formula, case, method, length of the developing silicon–fluorine bond [Å], Si–F Mayer bond order (forming bond)
TS of the ligand exchange ReF6(g) + SiH2Cl2(g) → ReClF5(g) + SiH2ClF(g), on the doublet potential energy surface, ωB97X-D3(BJ), 1.80, 0.59